Computed values

[DFT-LDA] Li2HgSnSeTe3 [Cm]: hole effective mass m_h* harmonically averaged over directions = 0.235 m0
[OFR2] CsNaMg2As2 [P4mm]: hole effective mass m_h* harmonically averaged over directions = 0.621 m0
[r2SCAN+rVV10] HgMg3Se3Te [P3m1]: hole effective mass m_h* harmonically averaged over directions = 0.284 m0
[r2SCAN meta-GGA] Cs3KGaI5 [P1] (remark: doubtful): hole effective mass m_h* harmonically averaged over directions = 2.407 m0
[r2SCAN+D3(BJ)] TiSeHI [R3m]: hole effective mass m_h* harmonically averaged over directions = 1.276 m0
[DFT-LDA] Be4SO3 [Cm] (remark: doubtful): hole effective mass m_h* harmonically averaged over directions = 0.497 m0
[GGA-PBEsol] NaMg2AlSe4 [I-42m] (remark: doubtful): hole effective mass m_h* harmonically averaged over directions = 0.529 m0
[r2SCAN meta-GGA] LaScCu2O2Te2 [P4mm] (remark: doubtful): hole effective mass m_h* harmonically averaged over directions = 0.436 m0
[HISS] AuAgF6 [R-3] (remark: doubtful): hole effective mass m_h* harmonically averaged over directions = 1.499 m0
[GGA-PBEsol] NaLiSnO3 [C2] (remark: doubtful): hole effective mass m_h* harmonically averaged over directions = 2.613 m0
[r2SCAN meta-GGA] AuBiW2O8 [P-1] (remark: doubtful): hole effective mass m_h* harmonically averaged over directions = 2.756 m0
[rVV10] Zr2SnSSe5 [P3m1]: hole effective mass m_h* harmonically averaged over directions = 0.292 m0, G_H = 19.88 GPa, Hill Young's modulus E_H = 50.16 GPa, elastic stiffness constant C11 = 106.2 GPa, elastic stiffness constant C12 = 26.04 GPa
[WC] BeZn3S2Se2 [Amm2]: hole effective mass m_h* harmonically averaged over directions = 0.346 m0
[GGA-PBEsol] Ca3In2As4 [C2/m] (remark: doubtful): hole effective mass m_h* harmonically averaged over directions = 0.212 m0
[M11-L] RbKAs2F8 [C2] (remark: doubtful): hole effective mass m_h* harmonically averaged over directions = 9.166 m0
[r2SCAN meta-GGA] ZrOsIrAl [F-43m]: hole effective mass m_h* harmonically averaged over directions = 0.155 m0
[DFT-LDA] BaZn2P2 [P-3m1] (remark: doubtful: the gap is so narrow that the bands may be inverted): hole effective mass m_h* harmonically averaged over directions = 0.203 m0
[DFT-LDA] CaBi2S2O2 [Cm]: hole effective mass m_h* harmonically averaged over directions = 0.962 m0, highest phonon frequency at q = 0 for the cell used in the calculation = 397.5 cm⁻¹
[SCAN+rVV10] LiAlS2 [P-3m1]: hole effective mass m_h* harmonically averaged over directions = 0.695 m0
[TASK] NaHgInBr6 [P312] (remark: doubtful): hole effective mass m_h* harmonically averaged over directions = 1.879 m0
[GGA-PBEsol] BaNb2F6 [P-31m] (remark: doubtful: the gap is so narrow that the bands may be inverted): hole effective mass m_h* harmonically averaged over directions = 0.150 m0
[LMBJ] Al2CO [P-4m2]: hole effective mass m_h* harmonically averaged over directions = 0.772 m0
[mTASK] MgAl2TiO6 [R-3] (remark: doubtful): hole effective mass m_h* harmonically averaged over directions = 1.126 m0
[r2SCAN+D4] Au2GaBS4 [I-4]: hole effective mass m_h* harmonically averaged over directions = 0.744 m0
[MVS] PbAl2O4 [P6322]: hole effective mass m_h* harmonically averaged over directions = 3.581 m0
[r2SCAN meta-GGA] Rb2SnCl2Br4 [C2/m] (remark: doubtful): hole effective mass m_h* harmonically averaged over directions = 1.184 m0
[SCAN+rVV10] AgInI4 [I-4]: hole effective mass m_h* harmonically averaged over directions = 0.849 m0
[r2SCAN meta-GGA] MgZnZrTiN4 [P2/m] (remark: doubtful): hole effective mass m_h* harmonically averaged over directions = 0.758 m0
[DFT-LDA] K2AlO2F [P-3m1]: hole effective mass m_h* harmonically averaged over directions = 4.259 m0
[GGA-PBEsol] YAsS2 [Cm]: hole effective mass m_h* harmonically averaged over directions = 1.007 m0, G_H = 15.49 GPa, Hill Young's modulus E_H = 40.54 GPa, Poisson's ratio (Voigt–Reuss–Hill average) = 0.309, longitudinal wave velocity of the polycrystalline aggregate = 3.928 km/s
[mBJ] LuScAs2O8 [I-4m2] (remark: doubtful): hole effective mass m_h* harmonically averaged over directions = 4.600 m0
[DFT-LDA] LaSb2O4Br [P4/mmm]: hole effective mass m_h* harmonically averaged over directions = 0.652 m0, G_H = 44.09 GPa, Hill Young's modulus E_H = 112.0 GPa, elastic stiffness constant C11 = 181.4 GPa, elastic stiffness constant C12 = 86.47 GPa